Simulation summary

r2SCAN meta-GGA predicts that a neutral Sb-site vacancy (4-fold site) in Sr$_{2}$Rh$_{4}$NiSb$_{3}$ (#115) (calculated in a cell of 30 atoms) has an electronic DOS in a window of about ±0.4 eV centered on the Fermi energy of 0.702 states/eV per atom, a spin polarization P close to the Fermi level of -19.36 %, a total magnetic moment per cell of 3.993 μB and a highest spin moment of any atom of 0.906 μB.
r²SCAN+D3(BJ) gives HfZrTi$_{2}$S$_{8}$ (#2) a volume per atom of 20.8 Å^3/atom.
r2SCAN meta-GGA gives the (100) face of YNiF$_{5}$ (#15) (8.1 Å thick film) (remark: not the ground state) an E$_{vac}$ − E$_{CBM}$ of 4.94 eV.
HSE06 hybrid DFT gives the (10-10) face of Mn$_{6}$Ge$_{2}$P (#189) (10.9 Å thick film) a magnetic moment per atom of 2.35 μB/atom.